PET-MAD-S 1.6 (machine-learned potential) predicts that In2Sb2TeSe5 in Pm (remark: doubtful: it includes the strain energy of another functional's geometry) has an energy of mixing from InSbTe3 and InSbSe3 in the R3m structure of 20.47 meV/atom.